La3Ti2Ge4N11 in P42bc, tetragonal was studied in HSE06, on the structure from r²SCAN, of the electrons alone, at long wavelengths, where its birefringence in HSE06 equals 0.020 and its refractive index in HSE06 equals 2.376.